a free-standing (101) film of 8 cation layers cut from polar orthorhombic (Pca21) ZrO2, polar axis c, with 3 H2O taken up on each face per 37 Å² cell by r²SCAN+rVV10 (remark: not checked against measurements; it may have no barrier to the lower form; only metastable) -> interlayer relaxation between cation layers 1 and 2 relative to the bulk (numbered from the positive polar surface) -9.4 %, interlayer relaxation between cation layers 2 and 3 relative to the bulk (numbered from the positive polar surface) 2.3 %, interlayer relaxation between cation layers 3 and 4 relative to the bulk (numbered from the positive polar surface) 1.0 %, interlayer relaxation between cation layers 4 and 5 relative to the bulk (numbered from the positive polar surface) 0.9 %, interlayer relaxation between cation layers 5 and 6 relative to the bulk (numbered from the positive polar surface) 1.4 %, interlayer relaxation between cation layers 6 and 7 relative to the bulk (numbered from the positive polar surface) 0.1 %
unsupported (011) nanosheet comprising 8 cationic layers of orthorhombic Pca21-Hf0.5Zr0.5O2, polar axis c, Hf and Zr in alternate planes, with 1 HF taken up on each face per 37 Å² cell by r²SCAN+rVV10 (remark: not checked against measurements; it may have no barrier to the lower form; only metastable) -> interlayer relaxation between cation layers 1 and 2 relative to the bulk (numbered from the positive polar surface) -17.3 %, interlayer relaxation between cation layers 2 and 3 relative to the bulk (numbered from the positive polar surface) 10.1 %, interlayer relaxation between cation layers 3 and 4 relative to the bulk (numbered from the positive polar surface) -3.4 %, interlayer relaxation between cation layers 4 and 5 relative to the bulk (numbered from the positive polar surface) 6.1 %, interlayer relaxation between cation layers 5 and 6 relative to the bulk (numbered from the positive polar surface) -5.9 %, interlayer relaxation between cation layers 6 and 7 relative to the bulk (numbered from the positive polar surface) 8.2 %
unsupported (001) nanosheet comprising 6 cationic layers of m-HfO2 (P21/c), 1×2 cell, bare by r²SCAN+rVV10 (remark: this method missed its lab check) -> (d_1,2 − d_bulk)/d_bulk for cation planes numbered from the surface (mean over both sides of the slab) 0.8 %, (d_2,3 − d_bulk)/d_bulk for cation planes numbered from the surface (mean over both sides of the slab) 0.9 %, (d_3,4 − d_bulk)/d_bulk for cation planes numbered from the surface (mean over both sides of the slab) 0.9 %
free-standing (0001)-cut membrane of corundum-structured Al2O3 (R-3c) comprising 8 cationic layers, indexed on a 4.8 × 4.8 × 13.0 Å cell, with 1 × (O replaced by 2 Cl) on each face per 20 Å² cell by r²SCAN+rVV10 (remark: not checked against measurements) -> (d_1,2 − d_bulk)/d_bulk for cation planes numbered from the surface (mean over both sides of the slab) -1.7 %, (d_2,3 − d_bulk)/d_bulk for cation planes numbered from the surface (mean over both sides of the slab) 2.6 %, (d_3,4 − d_bulk)/d_bulk for cation planes numbered from the surface (mean over both sides of the slab) -0.5 %, (d_4,5 − d_bulk)/d_bulk for cation planes numbered from the surface (mean over both sides of the slab) 0.0 %
(-201)-oriented freestanding β-Ga2O3 (C2/m) film 6 cation layers thick, indexed on a 12.2 × 3.0 × 5.8 Å cell, in-plane lattice relaxed, with areas as cut, bare by r²SCAN+rVV10 (remark: this method missed its lab check) -> (d_1,2 − d_bulk)/d_bulk for cation planes numbered from the surface (mean over both sides of the slab) -26.9 %, (d_2,3 − d_bulk)/d_bulk for cation planes numbered from the surface (mean over both sides of the slab) 5.2 %, (d_3,4 − d_bulk)/d_bulk for cation planes numbered from the surface (mean over both sides of the slab) -0.4 %
free-standing (10-11) film of 6 cation layers cut from hexagonal (P-3m1) La2O3, indexed on a 3.9 × 3.9 × 6.1 Å cell, bare by r²SCAN+rVV10 (remark: this method missed its lab check) -> (d_1,2 − d_bulk)/d_bulk for cation planes numbered from the surface (mean over both sides of the slab) 1.1 %, (d_2,3 − d_bulk)/d_bulk for cation planes numbered from the surface (mean over both sides of the slab) -1.0 %, (d_3,4 − d_bulk)/d_bulk for cation planes numbered from the surface (mean over both sides of the slab) -1.6 %
freestanding anatase-phase (I41/amd) TiO2 nanosheet with (110) faces and 13 cation layers, bare by r²SCAN+rVV10 (remark: this method missed its lab check) -> (d_1,2 − d_bulk)/d_bulk for cation planes numbered from the surface (mean over both sides of the slab) -41.6 %, (d_2,3 − d_bulk)/d_bulk for cation planes numbered from the surface (mean over both sides of the slab) 24.1 %, (d_3,4 − d_bulk)/d_bulk for cation planes numbered from the surface (mean over both sides of the slab) -14.1 %, (d_4,5 − d_bulk)/d_bulk for cation planes numbered from the surface (mean over both sides of the slab) 8.6 %, (d_5,6 − d_bulk)/d_bulk for cation planes numbered from the surface (mean over both sides of the slab) -4.5 %, (d_6,7 − d_bulk)/d_bulk for cation planes numbered from the surface (mean over both sides of the slab) 1.4 %